DFT results

RPBE predicts that a single Au adatom on 3% biaxially tensile-strained Ag(111) (remark: the same calculation in r2SCAN+rVV10 missed its lab check on metal adatoms) has an adsorption energy from the free atom (negative if bound) of -2.226 eV.

DFT-PBEsol gives a fluorine adatom on platinum (100) (remark: not checked against measurements) an adsorption energy from the free atom (negative if bound) of -3.612 eV.

DFT-PBEsol predicts that a lone sodium adatom on the graphene surface (remark: the same calculation in r2SCAN+rVV10 missed its lab check on metal adatoms) has an adsorption energy from the free atom (negative if bound) of -0.749 eV.

RPBE predicts that a hydrogen adatom on iridium (110) (remark: not checked against measurements) has an adsorption energy from the free atom (negative if bound) of -2.676 eV.

RPBE predicts that a single In adatom on bare Ti-terminated TiN(111) (remark: the same calculation in r2SCAN+rVV10 missed its lab check on metal adatoms; the slab's magnetism may be an artefact) has an adsorption energy from the free atom (negative if bound) of -2.553 eV.

DFT-PBEsol gives an isolated Na adatom on Cl-terminated Si(100)-(2×1) (one Cl per dimer atom) (remark: the same calculation in r2SCAN+rVV10 missed its lab check on metal adatoms) an adsorption energy from the free atom (negative if bound) of -2.388 eV.

r2SCAN+rVV10 predicts that a single Sn adatom on Ni(100) (remark: this method missed its lab check on metal adatoms) has an adsorption energy from the free atom (negative if bound) of -4.859 eV.

DFT-PBEsol gives one cobalt atom adsorbed on a 1T-phase PtS₂ monolayer (remark: the same calculation in r2SCAN+rVV10 missed its lab check on metal adatoms) an adsorption energy from the free atom (negative if bound) of -3.361 eV.

DFT-PBEsol gives a silicon adatom on aluminum (100) (remark: not checked against measurements) an adsorption energy from the free atom (negative if bound) of -4.812 eV.

DFT-PBEsol gives an isolated Mo adatom on monolayer WS₂ under 1.5% biaxial tensile strain (remark: the same calculation in r2SCAN+rVV10 missed its lab check on metal adatoms; the adatom is metastable, as it's lower once it enters or rearranges the surface; functionals disagree on its spin) an adsorption energy from the free atom (negative if bound) of -1.674 eV.

DFT-PBEsol predicts that a single S adatom on bare InAs(110) (remark: not checked against measurements) has an adsorption energy from the free atom (negative if bound) of -3.424 eV.

RPBE gives a hydrogen adatom on zirconium (0001) (remark: not checked against measurements; the program warned about an electronic state; the slab's magnetism may be an artefact) an adsorption energy from the free atom (negative if bound) of -3.236 eV.